Simulation summary

At the r2SCAN level, IrPdPt (P3m1, trigonal) shows a principal EFG component Vzz at the Ir site of 3.60 ×10²¹ V/m², an asymmetry parameter η of the Ir EFG tensor of 0.00, an unsigned quadrupole coupling constant (QCC) of Ir of 71.0 MHz and a maximum iridium nuclear quadrupole resonance (NQR) frequency of 35.5 MHz.

According to r2SCAN, the 197Au Mössbauer resonance in AuBrF8Rb2 (Immm, orthorhombic) has a QS(Au) of -2.00 mm/s, a principal EFG component Vzz at the Au site of -18.6 ×10²¹ V/m² and an asymmetry parameter η of the Au EFG tensor of 0.27.